At the rev-vdW-DF2 on r2SCAN+rVV10 geometries level, single Zr atom on freestanding pristine monolayer PtS₂ in the 1T phase (remark: not checked against measurements; may not be converged; a trap on the path costs more to leave) shows a permeation barrier across the sheet, referenced to the landing site of 0.43 eV. At the HSE06-D3(BJ) on r2SCAN+rVV10 geometries level, one F atom on free-standing monolayer 1H-WS2 with one S vacancy in the upper face (remark: r2SCAN+rVV10 missed the one such barrier measured; bonds of the sheet break open; the atom probably desorbs more easily than it passes; partly strain, at r2SCAN+rVV10's lattice constant) shows a penetration barrier from the upper side, relative to the initially adsorbed state of 6.42 eV and a below-to-above crossing barrier from the landing site of 3.95 eV. According to r2SCAN+rVV10, a single Br atom on free-standing graphene with a divacancy whose 4 edge carbons are substituted by O (remark: r2SCAN+rVV10 missed the one such barrier measured; bonds of the sheet break open; the atom probably desorbs more easily than it passes) has an activation energy for crossing the sheet from the site where it lands of 3.31 eV. At the rev-vdW-DF2 on r2SCAN+rVV10 geometries level, an isolated Cl atom on unsupported monolayer MoS₂ (1H phase) with one upper-surface S vacancy (remark: r2SCAN+rVV10 missed the one such barrier measured; bonds of the sheet break open; new bonds form within the sheet; the guest pulls one of the sheet's atoms from its place; the atom probably desorbs more easily than it passes; partly strain, at r2SCAN+rVV10's lattice constant) shows a penetration barrier from the upper side, relative to the initially adsorbed state of 6.46 eV and a below-to-above crossing barrier from the landing site of 4.32 eV. According to HSE06+rVV10 on r2SCAN+rVV10 geometries, an isolated Re atom on suspended graphene with a 555-777 reconstructed double vacancy (remark: not checked against measurements) has a permeation barrier across the sheet, referenced to the landing site of 1.76 eV. At the r2SCAN+rVV10 level, one S atom on free-standing h-BN monolayer with a four-atom pore (one N plus its three neighbours removed) lined by 6 substitutional O (remark: r2SCAN+rVV10 missed the one such barrier measured; a lower path may be missing; the atom probably desorbs more easily than it passes) shows an activation energy for crossing the sheet from the site where it lands of 0.89 eV. According to HSE06+rVV10 on r2SCAN+rVV10 geometries, one Pd atom adsorbed on a freestanding 1H-MoS₂ monolayer bearing one upper-surface V_S, at 6% biaxial tension (remark: not checked against measurements; from below, a trap on the path costs more to leave) has an out-of-plane diffusion barrier across the sheet from the top side, from the landing site of 1.12 eV and a crossing barrier from the lower face to the upper face, with the landed adatom as initial state of 0.02 eV. According to HSE06+rVV10 on r2SCAN+rVV10 geometries, one Mg atom on free-standing pristine monolayer GaS (remark: not checked against measurements; the highest hop lies on one face, not in the crossing) has a permeation barrier across the sheet, referenced to the landing site of 1.46 eV. According to rev-vdW-DF2 on r2SCAN+rVV10 geometries, 1H-WS₂ monolayer (free-standing) with two nearest-possible S vacancies on opposite faces, plus one H atom (remark: r2SCAN+rVV10 missed the one such barrier measured; only between two bound sites, not for getting free; leaving the opening costs more; partly strain, at r2SCAN+rVV10's lattice constant) has an activation energy for crossing the sheet from the site where it lands of 0.56 eV. At the HSE06+rVV10 on r2SCAN+rVV10 geometries level, one Hf atom on suspended single-layer 1T-HfSe₂ with a closest-spaced pair of V_Se, one per face (remark: not checked against measurements; the empty opening is metastable) shows a permeation barrier across the sheet, referenced to the landing site of 1.25 eV. According to HSE06+rVV10 on r2SCAN+rVV10 geometries, one In atom on free-standing monolayer 1H-MoS2 with two S vacancies, one in each face and as close as they can be, at 2% biaxial tension (remark: not checked against measurements) has a permeation barrier across the sheet, referenced to the landing site of 2.34 eV. According to r2SCAN+rVV10, Ga/1H-WS₂ free-standing monolayer with a four-S vacancy cluster made of two adjacent empty columns (one Ga atom) (remark: not checked against measurements) has a permeation barrier across the sheet, referenced to the landing site of 1.79 eV. At the rev-vdW-DF2 on r2SCAN+rVV10 geometries level, one Se atom on free-standing monolayer h-BN with a single B vacancy whose 3 rim atoms are replaced by O (remark: r2SCAN+rVV10 missed the one such barrier measured; bonds of the sheet break open; the atom probably desorbs more easily than it passes; partly strain, at r2SCAN+rVV10's lattice constant) shows an activation energy for crossing the sheet from the site where it lands of 3.31 eV. At the HSE06+rVV10 on r2SCAN+rVV10 geometries level, one Cs atom on substrate-free monolayer 1H-WSe₂ with an isolated O_Se point defect in the top Se sublayer (remark: not checked against measurements) shows an out-of-plane diffusion barrier across the sheet from the top side, from the landing site of 10.20 eV and a crossing barrier from the lower face to the upper face, with the landed adatom as initial state of 9.59 eV. At the r2SCAN+rVV10 level, Sr/1H-MoS₂ free-standing monolayer with a four-S vacancy cluster made of two adjacent empty columns (one Sr atom) (remark: not checked against measurements; assumes that the spin changes freely) shows a permeation barrier across the sheet, referenced to the landing site of 4.69 eV. According to HSE06+rVV10 on r2SCAN+rVV10 geometries, one Ca atom on suspended single-layer 1T-PtSe₂ with a closest-spaced pair of V_Se, one per face (remark: not checked against measurements; leaving the opening costs more) has a permeation barrier across the sheet, referenced to the landing site of 1.24 eV. According to HSE06+rVV10 on r2SCAN+rVV10 geometries, one Sc atom on suspended single-layer 1T-PtSe₂ with a closest-spaced pair of V_Se, one per face (remark: not checked against measurements; may not be converged; a trap on the path costs more to leave; leaving the opening costs more) has a permeation barrier across the sheet, referenced to the landing site of 0.31 eV. According to rev-vdW-DF2 on r2SCAN+rVV10 geometries, one N atom on free-standing monolayer 1H-WS2 with two S vacancies, one in each face and as close as they can be (remark: r2SCAN+rVV10 missed the one such barrier measured; bonds of the sheet break open; only between two bound sites, not for getting free; leaving the opening costs more; partly strain, at r2SCAN+rVV10's lattice constant) has an activation energy for crossing the sheet from the site where it lands of 0.37 eV. At the r2SCAN+rVV10 level, one F atom on free-standing graphene with a divacancy rebuilt as three pentagons and three heptagons (remark: r2SCAN+rVV10 missed the one such barrier measured; bonds of the sheet break open; the atom probably desorbs more easily than it passes) shows an activation energy for crossing the sheet from the site where it lands of 4.29 eV. According to rev-vdW-DF2 on r2SCAN+rVV10 geometries, one Sn atom on free-standing monolayer 1H-MoTe2 with one Mo vacancy (remark: not checked against measurements; a trap on the path costs more to leave; leaving the opening costs more) has a permeation barrier across the sheet, referenced to the landing site of 0.63 eV. According to RPBE on r2SCAN+rVV10 geometries, one Zr atom on free-standing monolayer 1H-MoSe2 with a vacancy of one Mo and three of its Se neighbours (cut from the upper face) (remark: not checked against measurements; leaving the opening costs more) has an out-of-plane diffusion barrier across the sheet from the top side, from the landing site of 1.38 eV and a crossing barrier from the lower face to the upper face, with the landed adatom as initial state of 1.38 eV. At the HSE06-D3(BJ) on r2SCAN+rVV10 geometries level, one S atom on freestanding graphene with a 21.8° 5-7 tilt boundary (remark: r2SCAN+rVV10 missed the one such barrier measured; bonds of the sheet break open; a lower site may be missing; the atom probably desorbs more easily than it passes; partly strain, at r2SCAN+rVV10's lattice constant) shows an activation energy for crossing the sheet from the site where it lands of 5.48 eV. According to r2SCAN+rVV10, one H atom on freestanding h-BN monolayer with a Stone–Thrower–Wales defect (the relaxed defect's two sides differ, and one is called the upper) (remark: r2SCAN+rVV10 missed the one such barrier measured; the atom heals the defect; the atom probably desorbs more easily than it passes) has a penetration barrier from the upper side, relative to the initially adsorbed state of 1.41 eV and a below-to-above crossing barrier from the landing site of 1.65 eV. According to RPBE on r2SCAN+rVV10 geometries, one Ga atom on substrate-free monolayer 1H-WSe₂ with a W-centred vacancy including three of its first-shell Se atoms (cut from the top face) (remark: not checked against measurements; a trap on the path costs more to leave; from below, a trap on the path costs more to leave; leaving the opening costs more) has an out-of-plane diffusion barrier across the sheet from the top side, from the landing site of 0.52 eV and a crossing barrier from the lower face to the upper face, with the landed adatom as initial state of 0.42 eV.